First-principles data

r²SCAN run on LaAg3Al2 (space group P6/mmm) finished: ρ = 7.07 g/cm³, energy above the lowest-energy combination of other phases = 85 meV per atom, cohesive energy (E_coh) = 3.56 eV atom⁻¹, DOS at the Fermi level = 0.51 per eV per atom
r2SCAN+rVV10 run on CrS2 (space group P42/mnm) finished: ρ = 3.65 g/cm³, energy above the lowest-energy combination of other phases = 194 meV per atom, cohesive energy (E_coh) = 3.99 eV atom⁻¹, DOS at the Fermi level = 0.22 per eV per atom
r2SCAN+rVV10 run on Na2SnCl4 (space group Cmmm) finished: ρ = 2.81 g/cm³, energy above the lowest-energy combination of other phases = 57 meV per atom, cohesive energy (E_coh) = 3.26 eV atom⁻¹
r²SCAN run on ThSbTe (space group I4/mmm) finished: ρ = 8.83 g/cm³, energy above the lowest-energy combination of other phases = 24 meV per atom, cohesive energy (E_coh) = 4.78 eV atom⁻¹, DOS at the Fermi level = 0.37 per eV per atom
r²SCAN run on LaRuIr2Si2 (space group Cmmm) finished: ρ = 11.27 g/cm³, energy above the lowest-energy combination of other phases = 29 meV per atom, cohesive energy (E_coh) = 6.56 eV atom⁻¹, DOS at the Fermi level = 0.34 per eV per atom
r²SCAN run on LuAl2B6 (space group P6/mmm) finished: ρ = 5.87 g/cm³, energy above the lowest-energy combination of other phases = 97 meV per atom, cohesive energy (E_coh) = 5.69 eV atom⁻¹, DOS at the Fermi level = 0.15 per eV per atom
r2SCAN+D4 run on SbNF8 (space group Cm) finished: ρ = 3.16 g/cm³
r2SCAN+rVV10 run on Sr3H4S5 (space group P-3m1) finished: ρ = 2.60 g/cm³, energy above the lowest-energy combination of other phases = 54 meV per atom, cohesive energy (E_coh) = 3.83 eV atom⁻¹
r2SCAN+rVV10 run on K2Ga2Sb2O7 (space group P-3m1) finished: ρ = 4.14 g/cm³, energy above the lowest-energy combination of other phases = -11 meV per atom, cohesive energy (E_coh) = 4.45 eV atom⁻¹
r²SCAN run on LuIr2BeB (space group P4/mmm) finished: ρ = 13.49 g/cm³, energy above the lowest-energy combination of other phases = 27 meV per atom, cohesive energy (E_coh) = 6.46 eV atom⁻¹, DOS at the Fermi level = 0.25 per eV per atom
r2SCAN+rVV10 run on YGaI (space group P-3m1) finished: ρ = 5.53 g/cm³, energy above the lowest-energy combination of other phases = -72 meV per atom, cohesive energy (E_coh) = 4.17 eV atom⁻¹, DOS at the Fermi level = 0.21 per eV per atom
r²SCAN run on HfCuGeP (space group P4/nmm) finished: ρ = 9.33 g/cm³, energy above the lowest-energy combination of other phases = 58 meV per atom, cohesive energy (E_coh) = 5.04 eV atom⁻¹, DOS at the Fermi level = 0.11 per eV per atom
r2SCAN+D4 run on Sb4Br3 (space group P-3) finished: ρ = 4.74 g/cm³, energy above the lowest-energy combination of other phases = 42 meV per atom
r²SCAN run on Hf4TeSe (space group P-6m2) finished: ρ = 11.50 g/cm³, energy above the lowest-energy combination of other phases = 49 meV per atom, cohesive energy (E_coh) = 5.75 eV atom⁻¹, DOS at the Fermi level = 0.28 per eV per atom
r2SCAN+rVV10 run on Be(N3)Cl (space group C2/m) finished: ρ = 1.84 g/cm³, energy above the lowest-energy combination of other phases = 320 meV per atom, cohesive energy (E_coh) = 4.34 eV atom⁻¹
r²SCAN run on CsBeF3 (space group Pm-3m) finished: ρ = 5.18 g/cm³, energy above the lowest-energy combination of other phases = 640 meV per atom, cohesive energy (E_coh) = 4.17 eV atom⁻¹
r²SCAN run on α-ThSi2-type LaSi2 (space group I41/amd) finished: ρ = 4.94 g/cm³, energy above the lowest-energy combination of other phases = -13 meV per atom, cohesive energy (E_coh) = 5.13 eV atom⁻¹, DOS at the Fermi level = 0.44 per eV per atom [lab value: density 5.14 g/cm³ (X-ray)]
r²SCAN run on BaSrBiTaO6 (space group P21) finished: ρ = 7.68 g/cm³, energy above the lowest-energy combination of other phases = 23 meV per atom, cohesive energy (E_coh) = 5.88 eV atom⁻¹
r²SCAN run on BaCu3Te3 (space group P63/m) finished: ρ = 6.98 g/cm³, energy above the lowest-energy combination of other phases = 105 meV per atom, cohesive energy (E_coh) = 3.49 eV atom⁻¹, DOS at the Fermi level = 0.45 per eV per atom
r2SCAN+D4 run on ScO(OH) (space group Cmc21) finished: ρ = 3.08 g/cm³, energy above the lowest-energy combination of other phases = 13 meV per atom [lab value: ScO(OH) (orthorhombic, Cmcm): density 3020 kg/m³, or 3.02 g/cm³]
r²SCAN run on BAsO3 (space group R3c) finished: ρ = 3.22 g/cm³, energy above the lowest-energy combination of other phases = 68 meV per atom, cohesive energy (E_coh) = 5.35 eV atom⁻¹
r²SCAN run on Tl2Te2Se (space group Pnma) finished: ρ = 7.33 g/cm³, energy above the lowest-energy combination of other phases = 13 meV per atom, cohesive energy (E_coh) = 2.51 eV atom⁻¹
r²SCAN run on Rb3Lu2(AsO4)3 (space group P-1) finished: ρ = 5.55 g/cm³, energy above the lowest-energy combination of other phases = 30 meV per atom, cohesive energy (E_coh) = 4.97 eV atom⁻¹
r2SCAN+rVV10 run on BaCdGa (space group P-6m2) finished: ρ = 5.88 g/cm³, energy above the lowest-energy combination of other phases = 73 meV per atom, cohesive energy (E_coh) = 2.60 eV atom⁻¹, DOS at the Fermi level = 0.41 per eV per atom